{"compound": "Co10Ni5Pt", "space_group": "Immm", "method": "N12", "remark": "doubtful: it includes the strain energy of another functional's geometry", "energy of mixing from Co5Pt3 and Co5Ni3 in the Cmmm structure [meV/atom]": -0.750}